Relaxed structures from a DFT study of SiH2Cl2 adsorbed on Ru/Si-terminated CsCl-type RuSi(110) precovered with 16.5 Ru per nm²

They can include metastable forms and reference structures, such as a clean host or a free molecule. Learned potentials proposed many of the starting structures, and made any amorphous part.

A slab (Cl2H2Ru48Si33), relaxed in rev-vdW-DF2 with the first 32 atoms held:
85
Lattice="10.1525 0 0 -3.3842 9.5719 0 0 0 27.5" pbc="T T F"
Ru 0.846 1.196 6
Si 3.384 1.196 6
Ru 5.922 1.196 6
Si 8.46 1.196 6
Si 0 3.59 6
Ru 2.538 3.59 6
Si 5.076 3.59 6
Ru 7.614 3.59 6
Ru -0.846 5.982 6
Si 1.692 5.982 6
Ru 4.23 5.982 6
Si 6.768 5.982 6
Si -1.692 8.375 6
Ru 0.846 8.375 6
Si 3.384 8.375 6
Ru 5.922 8.375 6
Si 0 0 8.072
Ru 2.538 0 8.072
Si 5.076 0 8.072
Ru 7.614 0 8.072
Ru -0.846 2.393 8.072
Si 1.692 2.393 8.072
Ru 4.23 2.393 8.072
Si 6.768 2.393 8.072
Si -1.692 4.786 8.072
Ru 0.846 4.786 8.072
Si 3.384 4.786 8.072
Ru 5.922 4.786 8.072
Ru -2.538 7.179 8.072
Si 0 7.179 8.072
Ru 2.538 7.179 8.072
Si 5.076 7.179 8.072
Ru 0.875 1.172 10.125
Si 3.388 1.206 10.129
Ru 5.945 1.183 10.104
Si -0.009 3.564 10.143
Ru 2.494 3.614 10.121
Ru 7.591 3.607 10.117
Ru -0.811 5.957 10.125
Si 1.698 5.984 10.127
Ru 4.255 5.961 10.124
Si -1.706 8.363 10.131
Ru 0.817 8.393 10.129
Ru 5.904 8.385 10.117
Si 8.46 1.2 10.15
Si 5.079 3.587 10.153
Si 6.762 5.979 10.169
Si 3.382 8.373 10.157
Ru 4.202 2.365 12.079
Ru 9.297 2.399 12.123
Ru -2.533 7.186 12.129
Ru 2.53 7.158 12.133
Si 10.127 0.014 12.216
Si 6.751 2.385 12.215
Si -1.677 4.812 12.209
Si 3.401 4.779 12.208
Si 0 7.187 12.197
Ru 4.198 9.541 12.188
Si 5.078 0.02 12.255
Si 1.68 2.398 12.273
Ru 0.848 4.771 12.266
Ru 5.918 4.769 12.265
Si 5.086 7.184 12.251
Ru -0.865 9.569 12.255
Ru 5.814 1.329 14.138
Ru 7.703 3.552 14.139
Ru 4.138 6.018 14.139
Ru -0.884 6.064 14.132
Ru 0.947 8.269 14.126
Ru 6.073 8.323 14.141
Ru 0.705 1.244 14.16
Ru 2.785 3.505 14.153
Ru 3.273 1.044 14.507
Ru 1.612 5.789 14.518
Ru 6.688 5.956 14.546
Ru 3.429 8.45 14.47
Ru -1.548 8.554 14.543
Ru 0.199 3.735 14.565
Ru 8.306 0.975 14.678
Ru 5.265 3.857 14.876
H 7.995 5.079 15.327
H 4.864 9.001 15.597
Si 7.914 2.58 16.265
Cl 5.788 2.966 17.039
Cl 8.961 3.174 17.951

A slab (Cl2H2Ru48Si33), relaxed in rev-vdW-DF2 with the first 32 atoms held:
85
Lattice="10.1525 0 0 -3.3842 9.5719 0 0 0 27.5" pbc="T T F"
Ru 0.846 1.196 6
Si 3.384 1.196 6
Ru 5.922 1.196 6
Si 8.46 1.196 6
Si 0 3.59 6
Ru 2.538 3.59 6
Si 5.076 3.59 6
Ru 7.614 3.59 6
Ru -0.846 5.982 6
Si 1.692 5.982 6
Ru 4.23 5.982 6
Si 6.768 5.982 6
Si -1.692 8.375 6
Ru 0.846 8.375 6
Si 3.384 8.375 6
Ru 5.922 8.375 6
Si 0 0 8.072
Ru 2.538 0 8.072
Si 5.076 0 8.072
Ru 7.614 0 8.072
Ru -0.846 2.393 8.072
Si 1.692 2.393 8.072
Ru 4.23 2.393 8.072
Si 6.768 2.393 8.072
Si -1.692 4.786 8.072
Ru 0.846 4.786 8.072
Si 3.384 4.786 8.072
Ru 5.922 4.786 8.072
Ru -2.538 7.179 8.072
Si 0 7.179 8.072
Ru 2.538 7.179 8.072
Si 5.076 7.179 8.072
Ru 0.809 1.222 10.127
Si 3.379 1.191 10.137
Ru 5.884 1.222 10.122
Si 8.46 1.196 10.149
Si 0 3.589 10.149
Ru 2.576 3.564 10.122
Si 5.081 3.595 10.137
Ru 7.651 3.563 10.126
Ru -0.883 6.01 10.122
Si 1.683 5.97 10.134
Ru 4.191 6.01 10.126
Si 6.765 5.975 10.137
Ru 0.886 8.347 10.125
Ru 5.959 8.348 10.122
Si -1.689 8.382 10.137
Si 3.393 8.388 10.134
Ru 2.535 0.002 12.09
Ru 0.847 4.788 12.09
Ru 5.926 4.783 12.093
Ru 4.229 9.57 12.091
Si -0.003 0.014 12.245
Si 5.075 0 12.226
Si 1.678 2.391 12.245
Si 6.778 2.389 12.24
Si -1.686 4.778 12.24
Si 3.384 4.784 12.226
Si -0.001 7.18 12.227
Si 5.077 7.179 12.225
Ru -0.845 2.392 12.294
Ru 4.23 2.394 12.26
Ru 2.538 7.179 12.271
Ru 7.613 7.178 12.26
Ru 6.047 1.089 14.133
Ru 2.406 3.695 14.132
Ru 7.496 3.673 14.144
Ru -0.702 5.899 14.133
Ru 4.375 5.88 14.135
Ru 0.701 8.478 14.139
Ru 5.78 8.462 14.131
Ru 0.978 1.103 14.161
Ru 3.511 1.375 14.546
Ru 4.957 3.417 14.546
Ru 1.819 6.16 14.548
Ru 6.892 6.152 14.547
Ru -1.818 8.197 14.545
Ru 3.259 8.197 14.548
Ru 8.566 1.348 14.666
Ru -0.109 3.437 14.668
H 1.091 1.016 17.022
Cl 8.303 1.037 17.161
Cl 0.102 3.786 17.163
Si 0.023 1.774 17.717
H 0.043 1.76 19.202

A slab (Cl2H2Ru48Si33), relaxed in rev-vdW-DF2 with the first 32 atoms held:
85
Lattice="10.1525 0 0 -3.3842 9.5719 0 0 0 27.5" pbc="T T F"
Ru 0.846 1.196 6
Si 3.384 1.196 6
Ru 5.922 1.196 6
Si 8.46 1.196 6
Si 0 3.59 6
Ru 2.538 3.59 6
Si 5.076 3.59 6
Ru 7.614 3.59 6
Ru -0.846 5.982 6
Si 1.692 5.982 6
Ru 4.23 5.982 6
Si 6.768 5.982 6
Si -1.692 8.375 6
Ru 0.846 8.375 6
Si 3.384 8.375 6
Ru 5.922 8.375 6
Si 0 0 8.072
Ru 2.538 0 8.072
Si 5.076 0 8.072
Ru 7.614 0 8.072
Ru -0.846 2.393 8.072
Si 1.692 2.393 8.072
Ru 4.23 2.393 8.072
Si 6.768 2.393 8.072
Si -1.692 4.786 8.072
Ru 0.846 4.786 8.072
Si 3.384 4.786 8.072
Ru 5.922 4.786 8.072
Ru -2.538 7.179 8.072
Si 0 7.179 8.072
Ru 2.538 7.179 8.072
Si 5.076 7.179 8.072
Ru 0.849 1.181 10.114
Ru 5.913 1.219 10.104
Ru 2.518 3.602 10.123
Si 5.073 3.6 10.116
Ru 7.63 3.576 10.119
Ru -0.842 5.961 10.107
Ru 4.199 5.988 10.135
Si 6.787 5.968 10.097
Ru 0.868 8.392 10.087
Si 3.377 8.392 10.129
Ru 5.924 8.369 10.094
Si 3.36 1.2 10.153
Si 8.487 1.218 10.178
Si 0.021 3.581 10.197
Si 1.666 6 10.166
Si -1.643 8.375 10.153
Ru 4.257 2.439 12.143
Ru 5.972 4.778 12.135
Si 5.023 7.185 12.096
Ru 7.582 7.174 12.121
Ru 4.204 9.565 12.139
Si -0.005 0.013 12.207
Ru -0.791 2.389 12.194
Si 6.811 2.371 12.198
Ru 0.87 4.867 12.233
Si 1.638 9.527 12.171
Ru -0.847 9.565 12.167
Si 3.35 4.728 12.299
Si 8.462 4.774 12.291
Ru 2.456 7.228 12.257
Si 1.756 2.304 12.465
Si -0.156 7.082 12.703
Ru 5.874 8.255 14.045
Ru 5.785 1.179 14.051
Ru 4.33 6.024 14.057
Ru 7.617 3.444 14.192
Ru 0.697 0.925 14.273
Ru 6.947 5.955 14.348
Ru 0.812 8.577 14.253
Ru 5.095 3.616 14.373
Ru -0.722 5.397 14.431
Ru 3.277 1.765 14.499
Ru 1.114 3.503 14.47
Ru 1.81 6.063 14.479
Ru -1.776 7.971 14.499
Ru 3.356 8.351 14.562
Ru 8.233 0.896 14.652
Si 3.105 4.175 15.615
H 2.017 7.59 15.573
Ru -0.742 2.663 15.721
Cl -0.618 9.502 16.057
H 3.2 4.359 17.104
Cl -0.914 2.811 17.913

A slab (Cl2H2Ru48Si33), relaxed in rev-vdW-DF2 with the first 32 atoms held:
85
Lattice="10.1525 0 0 -3.3842 9.5719 0 0 0 27.5" pbc="T T F"
Ru 0.846 1.196 6
Si 3.384 1.196 6
Ru 5.922 1.196 6
Si 8.46 1.196 6
Si 0 3.59 6
Ru 2.538 3.59 6
Si 5.076 3.59 6
Ru 7.614 3.59 6
Ru -0.846 5.982 6
Si 1.692 5.982 6
Ru 4.23 5.982 6
Si 6.768 5.982 6
Si -1.692 8.375 6
Ru 0.846 8.375 6
Si 3.384 8.375 6
Ru 5.922 8.375 6
Si 0 0 8.072
Ru 2.538 0 8.072
Si 5.076 0 8.072
Ru 7.614 0 8.072
Ru -0.846 2.393 8.072
Si 1.692 2.393 8.072
Ru 4.23 2.393 8.072
Si 6.768 2.393 8.072
Si -1.692 4.786 8.072
Ru 0.846 4.786 8.072
Si 3.384 4.786 8.072
Ru 5.922 4.786 8.072
Ru -2.538 7.179 8.072
Si 0 7.179 8.072
Ru 2.538 7.179 8.072
Si 5.076 7.179 8.072
Ru 0.813 1.219 10.127
Si 3.382 1.194 10.143
Ru 5.889 1.219 10.127
Si 8.452 1.191 10.136
Si 0.003 3.602 10.134
Ru 2.574 3.564 10.12
Si 5.076 3.594 10.146
Ru 7.652 3.561 10.118
Ru -0.885 6.009 10.118
Si 1.692 5.977 10.144
Ru 4.196 6.009 10.119
Si 6.764 5.97 10.135
Si -1.684 8.382 10.135
Ru 0.877 8.352 10.126
Si 3.387 8.379 10.139
Ru 5.956 8.353 10.126
Ru 2.55 0.013 12.117
Ru 0.835 4.776 12.081
Ru 5.935 4.795 12.079
Ru 4.216 9.558 12.112
Si 5.075 0.001 12.248
Si 1.688 2.397 12.24
Si 6.755 2.399 12.232
Si 3.392 4.793 12.243
Si 0.009 7.168 12.225
Si 5.077 7.174 12.243
Si 6.766 9.57 12.204
Ru 4.229 2.409 12.267
Ru 9.29 2.391 12.253
Si 8.46 4.782 12.269
Ru -2.523 7.18 12.253
Ru 2.539 7.161 12.259
Ru 0.934 1.086 14.129
Ru 6.039 1.126 14.148
Ru 2.392 3.686 14.132
Ru 0.733 8.426 14.141
Ru 5.831 8.485 14.134
Ru 7.421 3.676 14.16
Ru -0.666 5.892 14.155
Ru 4.397 5.877 14.152
Ru 3.439 1.282 14.508
Ru 8.575 1.388 14.547
Ru -0.131 3.431 14.528
Ru 6.907 6.145 14.526
Ru -1.802 8.19 14.547
Ru 3.328 8.273 14.504
Ru 4.862 3.331 14.723
Ru 1.895 6.211 14.687
H 4.731 6.621 16.675
Cl 4.798 3.727 17.195
Cl 1.976 5.716 17.189
Si 4.038 5.651 17.572
H 4.157 5.822 19.043

A slab (Cl2H2Ru48Si33), relaxed in rev-vdW-DF2 with the first 32 atoms held:
85
Lattice="10.1525 0 0 -3.3842 9.5719 0 0 0 27.5" pbc="T T F"
Ru 0.846 1.196 6
Si 3.384 1.196 6
Ru 5.922 1.196 6
Si 8.46 1.196 6
Si 0 3.59 6
Ru 2.538 3.59 6
Si 5.076 3.59 6
Ru 7.614 3.59 6
Ru -0.846 5.982 6
Si 1.692 5.982 6
Ru 4.23 5.982 6
Si 6.768 5.982 6
Si -1.692 8.375 6
Ru 0.846 8.375 6
Si 3.384 8.375 6
Ru 5.922 8.375 6
Si 0 0 8.072
Ru 2.538 0 8.072
Si 5.076 0 8.072
Ru 7.614 0 8.072
Ru -0.846 2.393 8.072
Si 1.692 2.393 8.072
Ru 4.23 2.393 8.072
Si 6.768 2.393 8.072
Si -1.692 4.786 8.072
Ru 0.846 4.786 8.072
Si 3.384 4.786 8.072
Ru 5.922 4.786 8.072
Ru -2.538 7.179 8.072
Si 0 7.179 8.072
Ru 2.538 7.179 8.072
Si 5.076 7.179 8.072
Ru 0.814 1.221 10.126
Si 3.381 1.186 10.136
Ru 5.883 1.222 10.118
Si 8.45 1.189 10.135
Si 0.003 3.599 10.135
Ru 2.57 3.566 10.127
Si 5.086 3.596 10.134
Ru 7.652 3.561 10.118
Ru -0.879 6.004 10.126
Si 1.69 5.979 10.143
Ru 4.194 6.007 10.12
Si 6.763 5.98 10.144
Si -1.69 8.379 10.139
Ru 0.878 8.351 10.127
Si 3.388 8.377 10.146
Ru 5.958 8.352 10.119
Ru 7.619 0.015 12.079
Ru 0.854 4.801 12.117
Ru 5.916 4.772 12.081
Ru -0.854 9.554 12.112
Si 1.691 2.39 12.204
Si 3.389 4.784 12.24
Si 8.447 4.791 12.225
Si 0.001 7.178 12.247
Si 5.081 7.189 12.244
Si 1.702 9.561 12.232
Si 6.764 9.571 12.242
Ru -0.851 2.408 12.253
Ru 4.234 2.377 12.253
Si 6.764 2.391 12.269
Ru 2.554 7.182 12.267
Ru 7.597 7.174 12.259
Ru 0.979 1.147 14.133
Ru 2.405 3.635 14.128
Ru -0.76 5.894 14.141
Ru 4.372 5.875 14.132
Ru 0.741 8.46 14.148
Ru 6.069 1.043 14.16
Ru 7.468 3.73 14.155
Ru 5.767 8.499 14.153
Ru 3.526 1.366 14.546
Ru 8.568 1.383 14.526
Ru -0.138 3.425 14.547
Ru 4.97 3.411 14.529
Ru 1.755 6.062 14.508
Ru -1.77 8.288 14.504
Ru 6.916 6.25 14.687
Ru 3.212 8.086 14.723
H 6.357 9.054 16.651
Cl 6.423 6.161 17.192
Cl 3.61 8.159 17.196
Si 5.679 8.087 17.564
H 5.81 8.271 19.033
